Simulation summary

When a surface O atom (bonded to H and 2 Hf, and to Zr of the adsorbate; 1.1 Å below the adsorbate-free surface's top heavy atom) beside the adsorbed product of the step O-H* + Zr(NMe2)4 → O-Zr(NMe2)3* + HNMe2 on am-HfO<sub>2</sub> with a surface OH concentration of 6.7 per nm² (coverage 0.84 × 10¹⁴ cm⁻²) is calculated with HSE06 ΔSCF on r²SCAN+rVV10 geometries (remark: its lab check passed, but had no case like this; one small patch, and a learned potential made the glass; the product may have lower forms), the core-level O 1s binding energy (from the vacuum level of the adsorbate-free surface, calibrated to one measured line) is 536.86 eV and the core-level O 1s binding-energy shift (relative to the substrate's own line) is 2.51 eV.